Simulation summary

Calculations on C12H19N3O4 (space group Pc) with r²SCAN+rVV10 yield a m*_DOS (electrons) of 9.2 m₀, an electron effective density of states (Nc) at 300 K of 7e+20 cm^-3, a gap to the next-higher conduction band of 0.00 eV, a hole effective mass of 5.6 m₀, an effective hole mass for density of states calculations of 6.9 m₀ and an effective density of states in the valence band at 300 K of 4.6e+20 cm^-3.